Simulation summary

Calculations on rhombohedral PtCo6 (R-3, rhombohedral) with r2SCAN yield a density of 11.27 g/cm³, an energy above competing phases of 55 meV/atom, a cohesive energy of 4.87 eV/atom and a states at Fermi level of 0.91 per eV per atom. With r2SCAN, we obtain for tetragonal TaMnN (P4/nmm, tetragonal) a density of 11.96 g/cm³, a cohesive energy of 6.10 eV/atom and a states at Fermi level of 0.452 per eV per atom.